First-principles data

At the r²SCAN with independent particles and HSE06's gap level, tetragonal ZrMgN2 (I41/amd, tetragonal) shows a polarization-dependent absorption edge shift of 0.20 eV and an ion-clamped dielectric constant within the independent-particle approximation (IPA) of 7.29.

According to r²SCAN with independent particles and HSE06's gap, chalcopyrite ZnSnP2 (I-42d) has a polarization-dependent absorption edge shift of 0.01 eV, an ion-clamped dielectric constant within the independent-particle approximation (IPA) of 9.84, a theoretical maximum solar cell efficiency for a film 500 nm thick of 26.2 % and an α(589 nm) of 3.54 per μm. As measured, it has an electronic permittivity of 8.08 (chalcopyrite, 300 K).

At the r²SCAN+U+rVV10 with independent particles and r²SCAN+U+rVV10's gap level, MoBr2Cl3 (P-1) shows a polarization-dependent absorption edge shift of 0.14 eV and an ion-clamped dielectric constant within the independent-particle approximation (IPA) of 8.91.

According to r²SCAN with independent particles and r²SCAN0's gap, trigonal K3ScB2O6 (P-3m1, trigonal) (gap: own, wavelength: 589, thickness: 500) has a polarization-dependent absorption edge shift of 0.42 eV, an α(589 nm) of 0.00 per μm, a theoretical maximum solar cell efficiency for a film 500 nm thick of 0.0 %, an ion-clamped dielectric constant within the independent-particle approximation (IPA) of 2.59 and an Abbe no. of 64.2.

According to r²SCAN with independent particles and HSE06's gap, rhombohedral BiLa3O6 (R-3, rhombohedral) (gap: HSE06, wavelength: 589, thickness: 500) has a polarization-dependent absorption edge shift of 0.32 eV, an α(589 nm) of 0.00 per μm, a theoretical maximum solar cell efficiency for a film 500 nm thick of 0.0 %, an ion-clamped dielectric constant within the independent-particle approximation (IPA) of 4.37 and an Abbe no. of 25.2.

According to r²SCAN with independent particles and HSE06's gap, triclinic AsTeSe2 (P1, triclinic) (gap: HSE06, wavelength: 589, thickness: 500) has a polarization-dependent absorption edge shift of 0.07 eV, an α(589 nm) of 4.82 per μm, a theoretical maximum solar cell efficiency for a film 500 nm thick of 19.4 % and an ion-clamped dielectric constant within the independent-particle approximation (IPA) of 7.27.

According to r²SCAN with independent particles and HSE06's gap, calcium-ferrite-type CaGa2O4 (Pnma, orthorhombic) (gap: HSE06, wavelength: 589, thickness: 500) has a polarization-dependent absorption edge shift of 0.33 eV, an α(589 nm) of 0.00 per μm, a theoretical maximum solar cell efficiency for a film 500 nm thick of 0.0 %, an ion-clamped dielectric constant within the independent-particle approximation (IPA) of 3.65 and an Abbe no. of 53.3.

At the r²SCAN with independent particles and HSE06's gap level, alpha-Zn2BaAs2 shows a polarization-dependent absorption edge shift of 0.14 eV, an ion-clamped dielectric constant within the independent-particle approximation (IPA) of 11.95, a theoretical maximum solar cell efficiency for a film 500 nm thick of 13.0 % and an α(589 nm) of 13.20 per μm.